DFT results

Within rev-vdW-DF2, the band of the rock of CH3 bonded to Si (mixed with the motion of the slab's own bonds; the higher in wavenumber of 2 such; 10 modes per cell) on amorphous SiO2 with 4.1 Si-CH3 per nm² (A<sub>cell</sub> = 1.5 nm²) (remark: not checked against measurements; one small patch, and a learned potential made the glass; less sure, as it couples to atoms that were held) is found to have an integrated IR absorption intensity per cell, polarised along the surface normal of 110 km/mol.